| Crystal | Symmetry | Case | Functional | Result |
|---|---|---|---|---|
| monoclinic zirconium trialuminide | C2/m | Ta incorporated on the Zr sublattice, 1 in 8 | DFT (PBEsol) | density of states within about 0.4 eV of the Fermi energy 0.278 states/eV per atom |
| moly disilicide | - | (001) film, about 8 Å thick, with Ge for the outermost Si | optB86b-vdW | theoretical E_g 0.00 eV |